Relaxed structures from a DFT study of these cases:
- a C dangling bond (backed by three C, a C on a Si site of the top layer) with added SH near the interface of SiO2 on the polar faces of 4H-SiC (model 4)
- a C dangling bond (backed by three C, a C on a Si site of the top layer) near the interface of SiO2 on the polar faces of 4H-SiC (model 4)

They can include metastable forms and reference structures, such as a clean host or a free molecule. Learned potentials proposed many of the starting structures, and made any amorphous part.

A periodic cell (C92H8O62SSi118, charge +1, net moment 1 μB), relaxed in r2SCAN:
281
Lattice="11.0972 0 0 -0.4268 11.089 0 -0.2095 -0.4619 25.8273" pbc="T T T"
C 8.887 4.115 0.646
C 10.214 9.211 0.55
C 1.647 0.389 0.704
C 9.738 1.12 0.713
C 6.715 1.916 0.684
C 0.764 3.326 0.704
C 7.178 9.961 0.681
C 4.183 10.662 0.736
C 3.769 2.572 0.823
C 5.922 4.712 0.804
C 2.947 5.53 0.772
C -0.044 6.275 0.755
C 8.045 7.03 0.788
C 5.071 7.733 0.821
C 2.185 8.557 0.755
Si 6.315 0.153 1.252
Si 0.351 1.605 1.336
Si 8.451 2.369 1.295
Si 2.478 3.814 1.348
Si 10.595 4.565 1.336
Si 1.678 6.785 1.296
Si 9.769 7.519 1.303
Si 0.802 9.746 1.303
Si 8.921 10.458 1.254
Si 3.348 0.839 1.369
Si 7.629 5.303 1.368
Si 4.643 6.005 1.357
Si 6.769 8.237 1.379
Si 5.444 3.054 1.51
Si 3.842 8.971 1.508
C 6.349 0.126 3.192
C 0.363 1.595 3.228
C 8.471 2.346 3.209
C 2.49 3.81 3.249
C 10.603 4.554 3.232
C 1.662 6.787 3.213
C 9.764 7.521 3.213
C 0.795 9.722 3.208
C 8.912 10.459 3.179
C 3.355 0.843 3.26
C 5.477 3.057 3.345
C 7.624 5.291 3.259
C 4.655 6.014 3.259
C 6.775 8.254 3.263
C 3.809 8.983 3.342
Si 9.751 1.1 3.836
Si -0.053 6.287 3.842
Si 10.184 9.235 3.844
Si 7.203 9.983 3.844
Si 1.642 0.358 3.86
Si 6.781 1.83 3.881
Si 3.759 2.57 3.905
Si 0.783 3.32 3.863
Si 8.904 4.057 3.868
Si 5.925 4.794 3.906
Si 2.932 5.538 3.858
Si 8.062 7.021 3.868
Si 5.086 7.739 3.91
Si 2.076 8.494 3.877
Si 4.229 10.723 3.889
C 1.642 0.362 5.75
C 9.748 1.102 5.738
C 0.783 3.318 5.75
C 2.926 5.54 5.746
C -0.061 6.281 5.737
C 10.179 9.241 5.738
C 7.197 9.983 5.744
C 6.777 1.835 5.771
C 3.772 2.575 5.779
C 8.902 4.054 5.758
C 5.922 4.797 5.781
C 8.052 7.018 5.758
C 5.071 7.752 5.782
C 2.068 8.499 5.76
C 4.22 10.722 5.772
Si 8.052 0.607 6.4
Si 5.067 1.349 6.409
Si 2.063 2.091 6.389
Si 10.179 2.821 6.392
Si 7.202 3.56 6.406
Si 4.207 4.304 6.386
Si 1.217 5.044 6.37
Si 9.331 5.78 6.381
Si 6.346 6.52 6.405
Si 3.355 7.262 6.388
Si 0.36 8.005 6.38
Si 8.473 8.747 6.38
Si 5.497 9.485 6.402
Si 2.504 10.225 6.387
Si 10.603 10.964 6.377
C -0.069 -0.117 8.271
C 8.045 0.609 8.3
C 5.065 1.346 8.305
C 2.064 2.101 8.276
C 10.176 2.82 8.298
C 7.2 3.562 8.305
C 4.208 4.3 8.268
C 1.215 5.044 8.258
C 9.322 5.78 8.274
C 6.33 6.52 8.289
C 3.351 7.262 8.275
C 0.355 8.008 8.274
C 8.465 8.748 8.275
C 5.492 9.485 8.302
C 2.503 10.227 8.279
Si 1.644 0.379 8.887
Si 9.743 1.096 8.936
Si 6.769 1.842 8.941
Si 3.777 2.582 8.894
Si 0.784 3.333 8.913
Si 8.908 4.059 8.932
Si 5.907 4.792 8.908
Si 2.925 5.527 8.88
Si -0.065 6.27 8.883
Si 8.034 7.016 8.89
Si 5.053 7.761 8.916
Si 2.071 8.498 8.889
Si 10.17 9.251 8.891
Si 7.198 9.98 8.936
Si 4.206 10.709 8.935
C 2.929 5.511 10.75
C 1.647 0.39 10.757
C 9.733 1.092 10.843
C 6.768 1.842 10.843
C 3.78 2.573 10.77
C 0.781 3.34 10.814
C 8.911 4.063 10.837
C 5.9 4.785 10.794
C -0.061 6.269 10.757
C 8.027 7.014 10.759
C 5.048 7.762 10.81
C 2.07 8.491 10.765
C 10.173 9.256 10.769
C 7.196 9.983 10.841
C 4.203 10.702 10.844
Si 9.751 7.513 11.328
Si 3.35 0.872 11.42
Si 0.351 1.606 11.409
Si 5.458 3.061 11.441
Si 2.511 3.787 11.418
Si 7.603 5.29 11.414
Si 4.614 6.029 11.396
Si 1.655 6.747 11.357
Si 6.765 8.255 11.432
Si 0.797 9.752 11.354
Si 6.34 0.121 11.491
Si 8.471 2.347 11.494
Si 10.613 4.585 11.493
Si 3.748 8.97 11.473
Si 8.902 10.446 11.517
C 9.745 7.51 13.144
C 1.69 6.69 13.201
C 0.836 9.795 13.195
C 3.382 1.007 13.337
C 0.33 1.611 13.264
C 2.615 3.666 13.334
C 7.566 5.279 13.297
C 4.593 6.033 13.269
C 6.772 8.25 13.323
C 6.336 0.125 13.399
C 8.452 2.362 13.418
C 5.308 3.015 13.369
C 3.724 8.963 13.432
C 10.637 4.612 13.494
C 8.909 10.414 13.541
C 3.766 2.539 13.782
Si 8.095 7.022 13.823
Si 1.633 0.41 13.863
Si 5.821 4.797 13.89
Si 2.928 5.468 13.895
Si -0.006 6.478 13.942
Si 5.082 7.715 13.927
Si 1.895 8.423 13.93
Si 10.341 9.103 13.944
Si 9.759 1.104 14.006
Si 6.73 1.862 14.039
Si 0.826 3.282 13.968
Si 8.858 4.116 14.033
Si 4.18 10.723 13.974
Si 7.132 9.941 14.081
C 0.374 8.015 15.156
O 8.427 6.994 15.433
O 1.438 0.437 15.506
O 5.677 4.944 15.529
O 2.828 5.458 15.532
O 5.366 7.534 15.544
O 10.01 1.195 15.64
S 3.775 2.379 15.588
O 0.788 3.031 15.609
O 4.216 10.537 15.606
O 6.945 1.976 15.666
O 8.606 4.369 15.655
O 6.774 9.89 15.713
H 4.444 3.516 15.815
Si 0.419 1.535 16.183
H 0.377 8.076 16.237
Si 8.463 5.767 16.5
Si 5.622 6.257 16.523
Si 5.436 10.202 16.626
Si 2.906 5.546 17.151
Si 6.738 1.869 17.27
O 7.051 6.055 17.308
O 9.794 5.77 17.4
O 6.139 0.409 17.542
O 1.449 6.142 17.543
O 4.316 6.319 17.482
O 5.642 2.977 17.704
O 0.55 1.463 17.764
O 4.912 9.183 17.792
O 3.233 4.171 17.956
O 8.05 1.942 18.23
Si -0.021 6.241 18.248
O -0.353 7.794 18.586
Si 4.502 3.496 18.733
Si 0.245 0.9 19.244
O 10.498 10.409 19.17
Si 4.589 9.638 19.331
O 3.923 -0.261 19.436
O 3.79 2.292 19.485
O 0.059 5.261 19.553
Si -0.014 8.977 19.638
O 10.14 1.818 19.839
Si 8.517 1.969 19.801
O 5.362 4.39 19.784
O 1.588 9.026 19.774
O 5.952 10.073 20.022
O 1.604 0.974 20.117
Si 3.221 0.979 20.186
O 2.267 6.489 20.235
O 4.042 8.391 20.218
O 7.909 3.385 20.362
Si 2.539 8.041 20.639
O 8.004 0.77 20.777
Si 1.102 5.47 20.757
Si 6.451 3.895 20.897
O 8.235 9.256 20.931
O 10.58 8.506 21.106
Si 7.078 10.359 21.102
O 1.831 4.167 21.394
O 5.825 2.579 21.595
O 8.589 6.744 21.735
O 3.662 1.074 21.754
Si 9.153 8.261 21.8
O 6.573 5.114 21.942
O 0.407 6.184 22.034
O 2.152 8.222 22.219
Si 4.583 2.154 22.517
O 6.564 10.079 22.617
Si 7.516 6.11 22.777
O 3.803 3.51 22.944
Si 2.461 4.375 22.894
Si 1.398 7.027 23.035
O 2.624 5.955 23.306
O 6.652 7.379 23.394
O 9.182 8.569 23.408
Si 6.258 8.946 23.738
O 5.209 1.537 23.889
O 8.274 5.193 23.922
O 7.657 2.561 24.045
O 4.649 9.026 23.953
O 2.976 -0.346 24.138
O 1.002 1.431 24.104
O 10.129 3.25 24.092
O 1.486 3.924 24.078
O -0.015 10.058 24.071
O 0.332 7.465 24.178
Si 10.375 8.68 24.508
Si 8.665 3.733 24.581
Si 1.478 0.002 24.671
Si 0.483 2.846 24.682
Si 6.276 2.279 24.855
Si 3.472 9.624 24.868
O 7.045 9.474 25.06
O 5.743 3.839 25.216
O 2.455 8.328 25.198
H 9.533 0.668 25.44
H 2.774 5.078 25.508
H -0.259 5.796 25.487
H 7.796 6.568 25.526
H 3.626 2.121 25.556
H 4.804 7.277 25.555

A periodic cell (C92H8O62SSi118, charge +1, net moment 1 μB), relaxed in r2SCAN:
281
Lattice="11.0972 0 0 -0.4268 11.089 0 -0.2095 -0.4619 25.8273" pbc="T T T"
C 8.883 4.112 0.646
C 10.211 9.208 0.55
C 1.644 0.386 0.704
C 9.735 1.117 0.713
C 6.711 1.913 0.684
C 0.761 3.323 0.705
C 7.174 9.958 0.68
C 4.179 10.659 0.736
C 3.766 2.569 0.823
C 5.918 4.709 0.804
C 2.944 5.527 0.772
C -0.048 6.272 0.755
C 8.042 7.027 0.788
C 5.067 7.73 0.821
C 2.181 8.554 0.755
Si 6.311 0.15 1.252
Si 0.348 1.602 1.336
Si 8.448 2.366 1.295
Si 2.474 3.811 1.349
Si 10.591 4.562 1.337
Si 1.675 6.782 1.297
Si 9.766 7.516 1.303
Si 0.799 9.743 1.304
Si 8.918 10.455 1.254
Si 3.345 0.836 1.369
Si 7.625 5.3 1.368
Si 4.64 6.002 1.358
Si 6.766 8.234 1.378
Si 5.441 3.05 1.51
Si 3.839 8.968 1.509
C 6.345 0.123 3.192
C 0.359 1.592 3.228
C 8.467 2.343 3.209
C 2.486 3.807 3.25
C 10.599 4.551 3.231
C 1.657 6.784 3.213
C 9.76 7.518 3.213
C 0.791 9.719 3.209
C 8.908 10.456 3.179
C 3.35 0.84 3.26
C 5.472 3.054 3.345
C 7.62 5.288 3.258
C 4.651 6.012 3.26
C 6.771 8.251 3.262
C 3.805 8.98 3.343
Si 9.746 1.097 3.836
Si -0.057 6.284 3.842
Si 10.18 9.231 3.844
Si 7.198 9.979 3.843
Si 1.638 0.356 3.86
Si 6.776 1.827 3.881
Si 3.755 2.567 3.905
Si 0.779 3.317 3.863
Si 8.9 4.054 3.868
Si 5.921 4.791 3.906
Si 2.928 5.535 3.859
Si 8.058 7.018 3.868
Si 5.082 7.736 3.91
Si 2.072 8.491 3.878
Si 4.225 10.72 3.89
C 9.743 1.098 5.737
C 0.778 3.315 5.75
C 2.922 5.537 5.747
C -0.066 6.278 5.737
C 10.175 9.237 5.738
C 7.192 9.98 5.744
C 1.637 0.359 5.75
C 6.772 1.832 5.77
C 3.767 2.572 5.779
C 8.897 4.051 5.757
C 5.917 4.794 5.781
C 8.047 7.015 5.757
C 5.066 7.749 5.783
C 2.064 8.496 5.76
C 4.215 10.719 5.772
Si 8.047 0.604 6.399
Si 5.062 1.346 6.409
Si 2.057 2.088 6.389
Si 10.173 2.818 6.391
Si 7.197 3.557 6.405
Si 4.202 4.302 6.387
Si 1.212 5.041 6.371
Si 9.326 5.777 6.38
Si 6.341 6.517 6.405
Si 3.35 7.259 6.388
Si 0.355 8.002 6.38
Si 8.468 8.744 6.379
Si 5.492 9.482 6.402
Si 2.499 10.223 6.387
Si 10.598 10.961 6.376
C 11.025 -0.12 8.272
C 8.04 0.606 8.298
C 5.06 1.343 8.305
C 2.059 2.098 8.277
C 10.171 2.817 8.297
C 7.195 3.559 8.304
C 4.203 4.298 8.269
C 1.21 5.041 8.258
C 9.317 5.777 8.274
C 6.325 6.518 8.29
C 3.346 7.258 8.277
C 0.351 8.005 8.274
C 8.46 8.745 8.275
C 5.486 9.482 8.304
C 2.498 10.225 8.281
Si 1.64 0.376 8.886
Si 9.738 1.092 8.932
Si 6.765 1.837 8.937
Si 3.772 2.579 8.893
Si 0.778 3.33 8.912
Si 8.903 4.057 8.929
Si 5.903 4.788 8.909
Si 2.92 5.523 8.881
Si -0.07 6.267 8.882
Si 8.03 7.013 8.89
Si 5.048 7.757 8.918
Si 2.067 8.494 8.89
Si 10.166 9.248 8.89
Si 7.193 9.976 8.934
Si 4.2 10.707 8.934
C 1.642 0.387 10.76
C 9.727 1.088 10.84
C 6.762 1.84 10.837
C 3.774 2.571 10.771
C 0.775 3.336 10.814
C 8.905 4.061 10.834
C 5.894 4.782 10.795
C 2.922 5.508 10.752
C -0.066 6.266 10.757
C 8.021 7.011 10.759
C 5.042 7.759 10.812
C 2.065 8.488 10.769
C 10.168 9.252 10.769
C 7.191 9.979 10.838
C 4.198 10.699 10.847
Si 9.746 7.51 11.327
Si 3.345 0.872 11.42
Si 0.343 1.602 11.405
Si 5.456 3.056 11.437
Si 2.504 3.784 11.415
Si 7.597 5.286 11.414
Si 4.609 6.024 11.399
Si 1.65 6.744 11.357
Si 6.76 8.251 11.432
Si 0.792 9.748 11.355
Si 6.336 0.118 11.486
Si 8.465 2.344 11.485
Si 10.607 4.582 11.488
Si 3.743 8.967 11.477
Si 8.896 10.441 11.511
C 9.74 7.507 13.144
C 1.684 6.689 13.203
C 0.831 9.794 13.198
C 0.319 1.604 13.264
C 2.609 3.664 13.336
C 7.56 5.276 13.296
C 4.588 6.029 13.273
C 6.767 8.246 13.325
C 6.331 0.122 13.394
C 3.374 1.008 13.352
C 8.444 2.361 13.409
C 5.302 3.015 13.359
C 3.719 8.963 13.442
C 10.63 4.608 13.493
C 8.901 10.408 13.535
C 3.763 2.578 13.774
Si 8.09 7.017 13.823
Si 1.624 0.407 13.869
Si 5.813 4.791 13.9
Si 2.923 5.47 13.895
Si -0.012 6.478 13.942
Si 5.078 7.71 13.933
Si 1.889 8.422 13.934
Si 10.333 9.1 13.942
Si 9.742 1.098 13.989
Si 6.728 1.859 14.027
Si 0.808 3.277 13.952
Si 8.848 4.115 14.028
Si 4.176 10.726 13.977
Si 7.125 9.938 14.077
C 0.367 8.013 15.157
O 8.427 6.985 15.433
O 1.415 0.431 15.514
O 5.683 4.935 15.529
O 2.813 5.444 15.532
O 5.364 7.525 15.548
O 9.97 1.189 15.63
S 3.876 2.496 15.583
O 0.78 3.004 15.609
O 4.216 10.57 15.611
O 6.923 1.965 15.658
O 8.607 4.36 15.653
O 6.766 9.894 15.71
H 2.585 2.755 15.866
Si 0.369 1.506 16.182
H 0.367 8.073 16.239
Si 8.463 5.758 16.5
Si 5.626 6.239 16.519
Si 5.434 10.214 16.628
Si 2.915 5.538 17.15
Si 6.756 1.871 17.27
O 7.056 6.048 17.312
O 9.8 5.76 17.394
O 6.141 0.418 17.549
O 1.456 6.13 17.549
O 4.321 6.308 17.483
O 5.699 2.999 17.732
O 0.515 1.458 17.76
O 4.906 9.188 17.784
O 3.238 4.152 17.94
O 8.083 1.922 18.213
Si -0.018 6.232 18.248
O -0.353 7.785 18.587
Si 4.518 3.494 18.721
O 10.5 10.401 19.174
Si 0.238 0.894 19.25
Si 4.589 9.626 19.329
O 3.922 -0.276 19.444
O 3.809 2.271 19.448
O 0.058 5.251 19.553
Si -0.013 8.967 19.639
Si 8.516 1.962 19.794
O 5.338 4.396 19.798
O 1.59 9.015 19.771
O 10.14 1.81 19.857
O 5.956 10.053 20.017
O 1.611 0.979 20.098
Si 3.228 0.978 20.175
O 2.265 6.478 20.234
O 4.043 8.375 20.21
O 7.895 3.379 20.339
Si 2.539 8.03 20.636
O 7.992 0.766 20.768
Si 1.1 5.461 20.758
Si 6.444 3.894 20.892
O 8.242 9.258 20.932
O 10.582 8.5 21.108
Si 7.076 10.353 21.099
O 1.83 4.159 21.396
O 5.824 2.579 21.595
O 3.657 1.085 21.745
O 8.589 6.744 21.735
Si 9.154 8.259 21.802
O 6.578 5.111 21.938
O 0.405 6.178 22.034
O 2.152 8.215 22.216
Si 4.582 2.156 22.517
O 6.56 10.073 22.614
Si 7.516 6.107 22.777
O 3.803 3.51 22.948
Si 2.459 4.371 22.896
Si 1.396 7.023 23.034
O 2.621 5.951 23.306
O 6.65 7.375 23.393
O 9.18 8.567 23.409
Si 6.255 8.942 23.737
O 5.206 1.534 23.887
O 8.274 5.19 23.922
O 7.654 2.559 24.045
O 4.646 9.023 23.952
O 2.974 -0.348 24.136
O 1.002 1.428 24.103
O 10.126 3.245 24.091
O 1.482 3.922 24.079
O -0.017 10.056 24.07
O 0.329 7.463 24.176
Si 10.374 8.677 24.509
Si 8.662 3.73 24.581
Si 1.476 0 24.671
Si 0.48 2.842 24.682
Si 6.273 2.275 24.855
Si 3.469 9.621 24.868
O 7.041 9.472 25.058
O 5.74 3.836 25.216
O 2.451 8.326 25.198
H 9.53 0.665 25.44
H 2.77 5.075 25.509
H -0.262 5.793 25.487
H 7.793 6.565 25.525
H 3.622 2.118 25.556
H 4.8 7.274 25.555

A periodic cell (C92H8O62SSi118), relaxed in r2SCAN:
281
Lattice="11.0972 0 0 -0.4268 11.089 0 -0.2095 -0.4619 25.8273" pbc="T T T"
C 8.887 4.114 0.649
C 10.212 9.21 0.552
C 1.646 0.388 0.705
C 9.738 1.118 0.716
C 6.714 1.914 0.685
C 0.764 3.325 0.705
C 7.177 9.96 0.69
C 4.181 10.661 0.737
C 3.769 2.57 0.825
C 5.921 4.712 0.808
C 2.946 5.529 0.773
C -0.045 6.274 0.757
C 8.044 7.028 0.791
C 5.071 7.732 0.822
C 2.182 8.556 0.759
Si 6.315 0.149 1.255
Si 0.351 1.603 1.339
Si 8.451 2.366 1.298
Si 10.596 4.564 1.339
Si 1.679 6.783 1.299
Si 9.769 7.516 1.306
Si 0.804 9.742 1.306
Si 8.92 10.455 1.258
Si 3.349 0.837 1.371
Si 2.48 3.812 1.351
Si 7.628 5.3 1.371
Si 4.644 6.002 1.359
Si 6.769 8.234 1.383
Si 5.445 3.052 1.512
Si 3.841 8.967 1.51
C 6.347 0.126 3.194
C 0.362 1.595 3.229
C 8.469 2.345 3.21
C 10.602 4.554 3.233
C 1.661 6.787 3.215
C 9.763 7.521 3.214
C 0.794 9.722 3.21
C 8.911 10.458 3.181
C 3.353 0.843 3.261
C 5.476 3.056 3.346
C 2.489 3.809 3.251
C 7.623 5.29 3.26
C 4.654 6.014 3.261
C 6.774 8.253 3.265
C 3.808 8.983 3.343
Si 9.749 1.101 3.837
Si -0.055 6.288 3.843
Si 10.182 9.236 3.845
Si 7.2 9.983 3.844
Si 1.64 0.359 3.861
Si 6.778 1.83 3.882
Si 3.758 2.57 3.906
Si 0.782 3.321 3.865
Si 8.902 4.058 3.87
Si 5.923 4.795 3.907
Si 2.93 5.539 3.86
Si 8.06 7.021 3.869
Si 5.083 7.739 3.911
Si 2.074 8.495 3.877
Si 4.227 10.723 3.89
C 1.641 0.362 5.75
C 9.747 1.101 5.737
C 0.782 3.317 5.75
C 2.926 5.539 5.747
C -0.062 6.28 5.736
C 10.178 9.24 5.738
C 7.196 9.983 5.743
C 6.776 1.835 5.771
C 3.771 2.574 5.779
C 8.901 4.053 5.758
C 5.922 4.796 5.781
C 8.052 7.017 5.757
C 5.07 7.751 5.783
C 2.067 8.499 5.759
C 4.219 10.721 5.772
Si 8.05 0.607 6.4
Si 5.066 1.349 6.409
Si 2.061 2.092 6.39
Si 10.177 2.821 6.392
Si 7.2 3.561 6.406
Si 4.206 4.305 6.387
Si 1.215 5.044 6.371
Si 9.329 5.781 6.381
Si 6.344 6.521 6.404
Si 3.353 7.263 6.387
Si 0.358 8.006 6.379
Si 8.471 8.748 6.379
Si 5.495 9.485 6.401
Si 2.503 10.226 6.387
Si 10.601 10.964 6.377
C -0.069 -0.117 8.271
C 8.045 0.609 8.299
C 5.065 1.346 8.304
C 2.064 2.101 8.276
C 10.176 2.82 8.297
C 7.199 3.561 8.304
C 4.208 4.3 8.268
C 1.214 5.044 8.257
C 9.321 5.779 8.273
C 6.33 6.52 8.287
C 3.35 7.261 8.274
C 0.354 8.007 8.272
C 8.464 8.748 8.274
C 5.491 9.485 8.301
C 2.502 10.227 8.278
Si 1.644 0.378 8.886
Si 9.744 1.095 8.934
Si 6.77 1.84 8.941
Si 3.777 2.581 8.896
Si 0.784 3.332 8.913
Si 8.908 4.058 8.93
Si 5.908 4.791 8.908
Si 2.925 5.525 8.879
Si -0.065 6.27 8.881
Si 8.034 7.015 8.888
Si 5.053 7.759 8.914
Si 2.071 8.496 8.887
Si 10.17 9.251 8.889
Si 7.197 9.98 8.935
Si 4.207 10.709 8.934
C 2.928 5.51 10.748
C 1.646 0.39 10.755
C 9.733 1.093 10.841
C 6.767 1.843 10.84
C 3.779 2.574 10.771
C 0.781 3.34 10.811
C 8.91 4.064 10.834
C 5.9 4.786 10.791
C -0.062 6.269 10.754
C 8.026 7.016 10.757
C 5.048 7.762 10.807
C 2.068 8.491 10.762
C 10.172 9.256 10.767
C 7.194 9.985 10.84
C 4.203 10.702 10.841
Si 9.751 7.513 11.324
Si 3.35 0.871 11.421
Si 0.351 1.606 11.408
Si 5.46 3.061 11.442
Si 2.51 3.786 11.421
Si 7.603 5.289 11.411
Si 4.614 6.027 11.394
Si 1.656 6.746 11.353
Si 6.764 8.256 11.429
Si 0.797 9.752 11.35
Si 6.338 0.123 11.492
Si 8.47 2.347 11.492
Si 10.614 4.584 11.489
Si 3.747 8.97 11.468
Si 8.901 10.446 11.513
C 9.745 7.512 13.14
C 1.69 6.689 13.197
C 0.835 9.796 13.191
C 3.38 1.007 13.335
C 0.328 1.612 13.263
C 2.619 3.662 13.336
C 7.566 5.281 13.294
C 4.593 6.033 13.268
C 6.771 8.253 13.321
C 6.333 0.128 13.405
C 8.448 2.363 13.415
C 5.304 3.018 13.363
C 3.722 8.963 13.423
C 10.638 4.612 13.487
C 8.908 10.414 13.537
C 3.768 2.546 13.786
Si 8.094 7.024 13.816
Si 1.633 0.413 13.862
Si 5.818 4.793 13.886
Si 2.927 5.463 13.891
Si -0.007 6.478 13.933
Si 5.078 7.717 13.921
Si 1.895 8.424 13.921
Si 10.34 9.105 13.938
Si 9.755 1.106 14.002
Si 6.721 1.87 14.045
Si 0.828 3.284 13.967
Si 8.859 4.118 14.025
Si 4.174 10.724 13.977
Si 7.131 9.945 14.078
C 0.373 8.016 15.149
O 8.426 7.002 15.428
O 1.421 0.425 15.503
O 5.691 4.953 15.524
O 2.83 5.467 15.531
O 5.365 7.542 15.541
O 10.002 1.186 15.639
S 3.795 2.334 15.59
O 0.754 3.036 15.607
O 4.21 10.478 15.603
O 6.985 1.981 15.669
O 8.616 4.378 15.651
O 6.783 9.895 15.716
H 4.429 3.478 15.839
Si 0.413 1.536 16.172
H 0.378 8.078 16.231
Si 8.466 5.774 16.493
Si 5.628 6.261 16.513
Si 5.436 10.194 16.62
Si 2.913 5.545 17.145
Si 6.734 1.868 17.262
O 7.057 6.065 17.307
O 9.795 5.782 17.4
O 6.112 0.416 17.525
O 1.458 6.149 17.544
O 4.325 6.318 17.478
O 5.667 2.995 17.719
O 0.544 1.464 17.757
O 4.936 9.18 17.805
O 3.232 4.186 17.978
O 8.042 1.913 18.238
Si -0.015 6.248 18.24
O -0.346 7.801 18.588
Si 4.509 3.504 18.73
Si 0.247 0.908 19.237
O 10.501 10.415 19.177
Si 4.593 9.648 19.332
O 3.915 -0.261 19.427
O 3.807 2.293 19.481
O 0.066 5.271 19.55
Si -0.011 8.982 19.642
O 10.143 1.824 19.837
Si 8.518 1.964 19.801
O 5.359 4.396 19.796
O 1.59 9.031 19.786
O 5.943 10.108 20.037
O 1.608 0.987 20.109
Si 3.225 0.985 20.177
O 2.277 6.496 20.238
O 4.049 8.404 20.228
O 7.909 3.381 20.358
Si 2.545 8.048 20.646
O 8.026 0.769 20.797
Si 1.109 5.478 20.753
Si 6.452 3.893 20.897
O 8.22 9.243 20.93
O 10.575 8.513 21.107
Si 7.08 10.363 21.113
O 1.833 4.172 21.39
O 5.83 2.577 21.597
O 3.665 1.074 21.747
O 8.595 6.74 21.741
Si 9.149 8.26 21.802
O 6.58 5.111 21.945
O 0.412 6.191 22.03
O 2.157 8.224 22.226
Si 4.585 2.153 22.516
O 6.569 10.08 22.627
Si 7.52 6.107 22.783
O 3.802 3.509 22.937
Si 2.46 4.374 22.893
Si 1.399 7.029 23.04
O 2.623 5.953 23.307
O 6.652 7.378 23.391
O 9.181 8.573 23.408
Si 6.258 8.945 23.745
O 5.209 1.537 23.888
O 8.277 5.191 23.926
O 7.657 2.56 24.046
O 4.649 9.027 23.951
O 2.975 -0.347 24.139
O 1.002 1.428 24.104
O 10.128 3.247 24.093
O 1.483 3.919 24.072
O -0.014 10.056 24.071
O 0.327 7.464 24.176
Si 10.373 8.68 24.514
Si 8.665 3.729 24.588
Si 1.478 0 24.677
Si 0.482 2.843 24.686
Si 6.276 2.278 24.859
Si 3.471 9.622 24.872
O 7.046 9.465 25.064
O 5.741 3.837 25.216
O 2.455 8.325 25.195
H 9.532 0.666 25.443
H 2.774 5.076 25.51
H -0.26 5.795 25.49
H 7.794 6.569 25.529
H 3.626 2.12 25.558
H 4.804 7.275 25.557
